Calculated properties

Crystal  Symmetry  System  Method  Remark  Result
columbium (Nb)  Im-3m  unsupported 0.94-nm-thick nanosheet with (110) faces, made, 4-layer slab  r2SCAN  -  density of states at the Fermi level 1.30 states/(eV atom)
zinc- and silicon-codoped wurtzite AlN, with 16.7% and 16.7% of cation sites occupied, respectively  -  fully relaxed Al<sub>32</sub>Zn<sub>8</sub>Si<sub>8</sub>N<sub>48</sub> supercell, one special quasi-random structure  r²SCAN+rVV10  -  mean Z* of N normal to the c axis -2.54 e; mean Born effective charge of nitrogen parallel to the c axis -2.68 e
amorphous phase of InGaZnO<sub>4</sub> (3 K/ps quench)  -  Ga atom (bonded to 5 O; 3.80 Å from the defect) at an O vacancy holding two H (charge 0; as two H on metals; the missing O was bonded to 1 In, 1 Ga and 2 Zn; nearest metals Ga at 1.9 Å, Zn at 2.2 Å, In at 2.4 Å, Zn at 2.5 Å and Ga at 3.5 Å)  HSE06 on r²SCAN geometries  such values missed their lab check; a learned potential made the glass  ⁷¹Ga C_Q -18.1 MHz
Zr(OEt)4 adsorbed on hydroxylated α-Al2O3(0001), with 15.3 bridging OH per nm²  -  coverage 0.73 per nm², intact  r²SCAN+rVV10  -  adsorbate net charge from Bader analysis 0.02 e; VL shift upon adsorption -0.22 eV
NbNiP<sub>2</sub>  Pnma  crystal structure from r2SCAN, cell edges b, a, c in order of increasing length  PBEsol  -  mean Fermi velocity v<sub>F</sub> 3.74 ×10⁵ m/s
single iron adatom on suspended monolayer NbS<sub>2</sub> (1H polytype) without defects  -  -  r²SCAN+rVV10 on rev-vdW-DF2 geometries  not checked against measurements; assumes that the spin changes freely; noisy, as this method makes the sheet falsely magnetic  barrier to cross the sheet from its landing position 2.98 eV
third transition state in the aqueous cleavage of the Si-Ge bond of Si(GeH3)(OH)2-GeH3 (a cluster model of SiGe) by HF with HCl  -  3 further explicit waters, etchant at 1 mol/L, its parts already together, associative path; at this point: 2 H transfers  B3LYP-D4/C-PCM  -  silicon–germanium separation along the bond to the leaving group 4.120 angstrom; unsigned wavenumber of the imaginary mode 812 cm⁻¹
cubic gallium monophosphide  -  vacancy–hydrogen complex (v<sub>P</sub>–H<sub>i</sub>), most favourable atomic arrangement for each defect charge  r2SCAN  not checked against measurements  V<sub>rel</sub> (q = -1, E<sub>F</sub> = VBM) -11.5 Å^3; ΔV<sub>rel</sub> (q = -1, E<sub>F</sub> = E<sub>C</sub>) -8.5 Å^3; (dE_f/dε_∥)_min over orientations, (001) biaxial strain, tension positive, q = -1, E<sub>F</sub> = E<sub>VBM</sub> 15 meV/%; (dE_f/dε_∥)_max over orientations, (001) biaxial strain, tension positive, q = -1, E<sub>F</sub> = E<sub>VBM</sub> 187 meV/%; rate of change of the formation energy with uniaxial-stress tensile strain along [110], q = -1, Fermi energy at the valence band edge, lowest value over orientations -12 meV/%; max. dE_f/dε over orientations (uniaxial stress ∥ [110], tensile ε > 0, q = -1, E<sub>F</sub> = E<sub>VBM</sub>) 160 meV/%
amorphous In-Ga-Zn oxide (In:Ga:Zn = 4:2:3)  -  Ga atom (bonded to 4 O; 3.34 Å from the defect) at an O vacancy holding two H (charge +2; as one H on metal and a hydroxyl; the missing O was bonded to 4 In; nearest metals In at 2.1 Å, In at 2.3 Å, In at 2.6 Å, In at 2.6 Å and In at 3.3 Å)  r2SCAN  not checked against measurements; a learned potential made the glass; without the cell's charged background, about 0.2 eV higher per unit of positive charge; with the core hole its sign may differ  initial-state ΔBE(Ga 1s) vs. the Ga mean in the defect-free film 0.27 eV; initial-state Ga 1s core-level shift (CLS) from the same atom's binding energy in the pristine structure 0.06 eV
amorphous phase of In-Ga-Zn-O with 3:2:1 cation stoichiometry  -  O atom (bonded to 2 In, 1 Ga and 1 Zn at 2.02 to 2.18 Å), defect-free quenched configuration #2  HSE06 on r²SCAN geometries  such values missed their lab check; a learned potential made the glass  ¹⁷O quadrupole coupling C_Q (eQV_zz/h) -3.14 MHz
gaseous silanol (SiH3(OH))  -  O atom (bonded to H and Si), isolated molecule  PBEsol ΔSCF on r²SCAN+rVV10 geometries  -  O 1s XPS binding energy on the vacuum scale with single-line experimental calibration 539.03 eV; O 1s binding energy shift relative to O bonded to 2 H in gas-phase H<sub>2</sub>O -0.87 eV
amorphous TiO2 with 4.1 OH per nm²  -  reaction C3H9Si* + H2O → C3H10OSi + H* at a full inhibitor layer of (dimethylamino)trimethylsilane (bound by SiMe3(NMe2) + H* → SiC3H9* + C2H7N; 3.4 per nm²), 1.46 nm² cell, gas at 10 Pa  transition-state theory on ωB97M-V//r²SCAN+rVV10  r2SCAN+rVV10 missed its lab check on layers' densities and losses; one patch of a glass that a learned potential made; with estimated vibrations  log10 of the net rate per site in s⁻¹ at 150 °C, ignoring competing reactions -10.1; log10 of the net rate per site in s⁻¹ at 250 °C, ignoring competing reactions -8.0; log10 of the net rate per site in s⁻¹ at 350 °C, ignoring competing reactions -6.6; log10 of the net rate per site in s⁻¹ at 450 °C, ignoring competing reactions -5.6
gas-phase ion-pair formation e⁻ + Zn(OtBu) → Zn⁺ + OtBu⁻ + e⁻  -  -  ωB97M-V//ωB97X-D3(BJ)  not checked against measurements  0 K thermochemical limit for the reaction 8.87 eV
gas-phase electron-impact dissociative ionization MoOS + e⁻ → O⁺ + MoS + 2e⁻  -  -  r²SCAN-D4//ωB97X-D3(BJ)  not checked against measurements  0 K thermochemical limit for the reaction 20.12 eV
gaseous WCl2  -  name: tungsten dichloride  PBE0-D3(BJ)//ωB97X-D3(BJ)  the singlet is spin-contaminated, so the true gap may differ much; a ground state's spin is unsure  relative electronic energy of the singlet (quintet = 0) 0.71 eV
OH-terminated amorphous HfO<sub>2</sub> (6.7 OH nm⁻²)  -  full inhibitor layer of pyridine (bound by pyridine → pyridine*), grafting density 1.7 molecules/nm², 1.19 nm² simulation cell  transition-state theory on r²SCAN+rVV10  this method missed its lab check on layers' densities and losses; one more molecule would fit; one patch of a glass that a learned potential made; this layer may not form  common logarithm of k<sub>des</sub> in s⁻¹ for the molecularly adsorbed species leaving intact at 150 °C 7.7; common logarithm of k<sub>des</sub> in s⁻¹ for the molecularly adsorbed species leaving intact at 250 °C 9.5; common logarithm of k<sub>des</sub> in s⁻¹ for the molecularly adsorbed species leaving intact at 350 °C 10.7; common logarithm of k<sub>des</sub> in s⁻¹ for the molecularly adsorbed species leaving intact at 450 °C 11.5
amorphous In-Ga oxide (In:Ga = 1:1)  -  O atom (neighbours Ga at 1.87 Å (which has 5 O), Ga at 1.89 Å (5 O), In at 2.07 Å (5 O); 3.64 Å from the defect) at an O vacancy (charge +2; the missing O was bonded to 3 In; nearest metals In at 1.9 Å, In at 2.3 Å, In at 2.4 Å, In at 3.1 Å and Ga at 3.2 Å)  LAK with a full core hole on r²SCAN geometries  such values missed their lab check; a learned potential made the glass  O K-edge onset energy relative to that of the same atom in the defect-free cell -0.84 eV; O K-edge XANES centroid shift (same atom, with defect minus without) 0.34 eV
gaseous SiH3(Me-amd)  -  name: (N,N'-dimethylacetamidinato)silane  binary-encounter-Bethe (BEB) theory on Hartree-Fock orbitals with an ωB97M-V threshold  not checked against measurements  Maxwellian EII rate coefficient at kT_e = 2 eV 5.1e-16 m³/s; Maxwellian EII rate coefficient at kT_e = 3 eV 3.6e-15 m³/s; Maxwellian EII rate coefficient at kT_e = 5 eV 2.3e-14 m³/s; Maxwellian EII rate coefficient at kT_e = 10 eV 1.2e-13 m³/s
partially F-substituted Si(111):H (one H per top Si atom, 7.8 H nm⁻² exchanged for F)  -  reaction H(surface) + HF(g) → F(surface) + H2(g), surface unit cell of 1.15 nm²  r²SCAN+rVV10  this method missed its lab check on metals  mean reaction energy between zero coverage and this coverage -0.98 eV; average reaction energy from 5.2 per nm² to this coverage -0.93 eV
alpha-quartz silicon(IV) oxide  P3<sub>2</sub>21  interstitial iron atom (Fe<sub>i</sub>), most favourable atomic arrangement for each defect charge  DD-r²SCAN  not checked against measurements  trap level E<sub>t</sub> − E<sub>v</sub> (+/2+) 5.83 eV; linear pressure coefficient of ε(+2/+1) − E<sub>VBM</sub> 51 meV/GPa; rate of change with pressure of E<sub>C</sub> − E<sub>T</sub> for the (+2/+1) level 78 meV/GPa
gallium sesquioxide (Ga<sub>2</sub>O<sub>3</sub>)  C2/m  isostructural with β-Ga2O3, cell edges b < c < a, β = 104°, stretched by the same strain in all directions within (100), free to relax perpendicular to that plane  r2SCAN  -  lowest phonon frequency at 4% biaxial strain (small-supercell wavevectors, translational modes excluded, negative if imaginary) 3.04 THz; lowest phonon frequency at 6% biaxial strain (small-supercell wavevectors, translational modes excluded, negative if imaginary) 2.39 THz
transformation of surface-bound Ta(NH<sub>2</sub>)Br<sub>3</sub> into surface-bound Ta(HBr)(NH)Br<sub>2</sub> on the nitrogen-terminated (10-11) face of epsilon-TaN  -  -  RPBE//rev-vdW-DF2  this method puts whole depositions too far uphill  reaction energy with each species adsorbed separately 0.86 eV
2L SnSe<sub>2</sub> with antiparallel AbC-AcB stacking order  -  +4% equibiaxial strain, bottom-up stacking notation, uppercase anions  optB86b-vdW  not checked against measurements; sensitive to the choice of valence shells  interlayer distance between facing atomic planes 2.699 angstrom
bare Cu(111)  -  reaction Ru(EtCp)2 → C14H17Ru* + H* (by C-H scission; Ru(EtCp)2 = bis(ethylcyclopentadienyl)ruthenium) at a full inhibitor layer of CF3COOH (bound by CF3COOH → C2O2F3* + ½ H2; 6.1 per nm²), less one molecule per cell,, 1.48 nm² cell  rev-vdW-DF2//r²SCAN+rVV10  not checked against measurements; the adsorbed precursor is ionized, so this holds only at about one per cell  activation energy from the adsorbed state 1.68 eV